| crystal | symmetry | functional | density ρ [g/cm3] | decomposition energy (negative if stable) [meV/atom] |
|---|---|---|---|---|
| LaAcMo2N6 | R3 | r2SCAN+D4 | 8.01 | -16 |